Computed values

Formula, Space group, Functional, Result
Sn₈Pd₃Ca₃, C2/m, r²SCAN, mean Bader basin volume (Ca) 14.9 Å³; mean Bader basin volume (Pd) 23.6 Å³; mean Bader basin volume (Sn) 27.5 Å³
ordered Sr₀.₇₅Ca₀.₂₅, Pmmm, r²SCAN, nearest neighbours (Sr–Sr) 4.11 Å; nearest neighbours (Sr–Ca) 4.16 Å
RbK2YV2O8, P-3m1, r2SCAN shifted to the HSE06 gap, onset of direct absorption at 1 per μm 5.11 eV; calculated onset above band gap 0.13 eV; onset of direct absorption at 10 per μm 5.40 eV; direct absorption at 589 nm 0.00 per μm; efficiency of an ideal solar cell 0.5 μm thick by direct absorption 0.0 %
Ga₄InS₇, Pmn2₁, r2SCAN+rVV10, field gradient Vzz (In) 2.99 ×10²¹ V/m²; field gradient's asymmetry (In) 1; quadrupole coupling size (In) 55.7 MHz; highest NQR line (In) 8.49 MHz
AgPd₂Co, R3̄m, r²SCAN, states at the Fermi level per eV per atom of its element (Co 3d) 1.43; states at the Fermi level per eV per atom of its element (Pd 4d) 0.58; states at the Fermi level per eV per atom of its element (Ag 4d) 0.041
LaYSi2, Amm2, r²SCAN, elastic constant (C11) 155 GPa; elastic constant (C12) 54.8 GPa; elastic constant (C13) 33.1 GPa; elastic constant (C22) 134 GPa; elastic constant (C23) 54.7 GPa; elastic constant (C33) 140 GPa
Ti9C2O4, P-3c1, r²SCAN, calculated band gap 0.00 eV
Y4GaTeSe2, P2/m, r2SCAN+rVV10, mean Bader charge (Y) 1.68 e; mean Bader charge (Ga) -2.10 e; mean Bader charge (Te) -1.50 e; mean Bader charge (Se) -1.56 e
YAg2F5, Pnma, HSE, calculated band gap 3.77 eV
Cr₄V₃Nb, P4/mmm, r²SCAN, volume 13.5 Å³/atom
Ga₂Zn₂Ca, I4/mmm, r²SCAN, interband ε2 (3 eV) 17; interband ε2 (5 eV) 5.0
Hf₃SiO₈, I4̄2m, r²SCAN, electron mass (in the ab plane) 1.3 m_e; electron mass (along c) 6.0 m_e
lanthanum dialuminide (LaAl₂), P6₃/mmc, r²SCAN, width of hyperbolic range 0.00 eV; mean interband ε2 from 800 to 2500 nm 43
HfSc₂MgS₆, R3, HSE, calculated least direct gap 2.85 eV; calculated band gap with spin-orbit coupling 2.60 eV; calculated least direct gap with spin-orbit coupling 2.82 eV
V₄CaO₈, C2/m, r2SCAN+U, density 3.74 g/cm³
PaFe₂BiO₈, I4̄m2, r2SCAN+U, site moments (Pa) 0.07 μB